Compound  Symmetry  Functional  N(EF) [per eV per atom]
Ta₁₁Ga₄  P2/m  r2SCAN meta-GGA  0.57
Ca₂MgSn₈  P4/mmm  r2SCAN meta-GGA  0.41
Cu3SbTe4  I-42m  r2SCAN+rVV10  0.25
Ba₂GaGeAs  Pmmn  r2SCAN+rVV10  0.063
CuAu₂Zn₆  Immm  r2SCAN meta-GGA  0.29
Cu₆CoF₁₂  P1̄  r2SCAN+U  0.36
Pt7CuGe2  I4/mmm  r2SCAN meta-GGA  0.54
SrPd₂InSn  P4/nmm  r2SCAN meta-GGA  0.55